Computed values

r2SCAN meta-GGA predicts that the Ag(Si)–H(i) center in silicon (Si) (net magnetization 2 μB (q = 0), 1 μB (q = -1)) (remark: the spin is unsure; such barriers missed their lab check, and real ones can be far lower) has a Marcus capture barrier (electron capture at charge 0) of 0.03 eV and a Marcus capture barrier (hole capture at charge -1) of 0.49 eV. r2SCAN meta-GGA predicts that Au(i) in monoclinic hafnia (net magnetization 1 μB (q = +2), 0 μB (q = +1)) (remark: one charge is never the lowest (negative U); other motions may carry the capture; one vibration describes it poorly; such barriers missed their lab check, and real ones can be far lower) has a Marcus capture barrier (electron capture at charge +2) of 0.39 eV.